{"compound": "CaYPt2(110) slab", "space_group": "Fm-3m", "system": "9.7 Å film", "method": "HSEsol", "remark": "doubtful", "density of states N(E) averaged over approximately EF ± 0.2 eV [states/eV per atom]": 0.362}
{"compound": "Mg6AgAl(100) slab", "space_group": "I4/mmm", "system": "11.2 Å film", "method": "LDA", "density of states N(E) averaged over approximately EF ± 0.2 eV [states/eV per atom]": 0.438}
{"compound": "AgSnMnTe3(010) slab", "space_group": "P21/m", "system": "8.1 Å film", "method": "HSE06", "density of states N(E) averaged over approximately EF ± 0.2 eV [states/eV per atom]": 0.207, "spin polarisation in the vicinity of the Fermi level [%]": 98.16, "maximum site-projected spin moment [Bohr magnetons]": 4.292}
{"compound": "TaRh3(0001) slab", "space_group": "P63/mmc", "system": "13.3 Å film", "method": "HSE06", "density of states N(E) averaged over approximately EF ± 0.2 eV [states/eV per atom]": 0.650}
{"compound": "Ta3Nb8(001) slab", "space_group": "C2/m", "system": "18.6 Å film", "method": "HSE06", "density of states N(E) averaged over approximately EF ± 0.2 eV [states/eV per atom]": 1.031}
{"compound": "MnRuCoGa(110) slab", "space_group": "F-43m", "system": "6.1 Å film", "method": "r²SCAN", "density of states N(E) averaged over approximately EF ± 0.2 eV [states/eV per atom]": 0.616, "spin polarisation in the vicinity of the Fermi level [%]": 13.13, "maximum site-projected spin moment [Bohr magnetons]": 3.805}
{"compound": "Ru5Rh(100) slab", "space_group": "C2/m", "system": "9.4 Å film", "method": "HSE06", "density of states N(E) averaged over approximately EF ± 0.2 eV [states/eV per atom]": 0.870}
{"compound": "HfTiCu", "space_group": "P4/nmm", "method": "r²SCAN+rVV10", "density of states N(E) averaged over approximately EF ± 0.2 eV [states/eV per atom]": 0.495}